Calculated properties

1. Zr6B2CS3 (C2/m), (100) surface, 7.5 Å film: r2SCAN+SOC (remark: doubtful) density of states within about 0.2 eV of the Fermi level 0.247 states/eV per atom
2. ordered Zr0.5Ti1.5N (Amm2): r2SCAN+SOC density of states within about 0.2 eV of the Fermi level 0.455 states/eV per atom
3. Hf6NiSe2 (P-62m): HSE density of states within about 0.2 eV of the Fermi level 0.399 states/eV per atom
4. (110)-oriented RhCo2Al3 surface (P4/mmm), thickness t = 4.1 Å: r²SCAN density of states within about 0.2 eV of the Fermi level 0.603 states/eV per atom, spin polarisation near the Fermi level -39.91 %, largest spin moment on one atom 1.447 μB
5. (001)-oriented MgTi4O8 surface (F-43m), thickness t = 8.4 Å: HSE density of states within about 0.2 eV of the Fermi level 0.245 states/eV per atom
6. CrN (P63/mmc): r²SCAN density of states within about 0.2 eV of the Fermi level 0.649 states/eV per atom
7. NiAg2Cu4 (R3m): HSEsol density of states within about 0.2 eV of the Fermi level 0.306 states/eV per atom
8. Mn3Fe, (0001)-oriented film, thickness ≈ 12 Å, indexed as {0001} in the underlying hexagonal cell, Sn substituted for the outermost Fe: GGA-PBEsol density of states within about 0.2 eV of the Fermi level 1.185 states/eV per atom
9. (11-20)-oriented NbTi2SiC4 surface (P3m1), thickness t = 8.1 Å: GGA-PBEsol density of states within about 0.2 eV of the Fermi level 0.376 states/eV per atom
10. (110)-oriented Ti5RhCo4 surface (P4/mmm), thickness t = 8.3 Å: BEEF-vdW density of states within about 0.2 eV of the Fermi level 0.932 states/eV per atom, spin polarisation near the Fermi level 10.52 %, largest spin moment on one atom 0.720 μB
11. (110)-oriented Ag3In2Sn2 surface (C2/m), thickness t = 9.0 Å: r²SCAN density of states within about 0.2 eV of the Fermi level 0.347 states/eV per atom
12. Pd3In (Pm-3m), (311) surface, 7.2 Å film: HSE density of states within about 0.2 eV of the Fermi level 0.319 states/eV per atom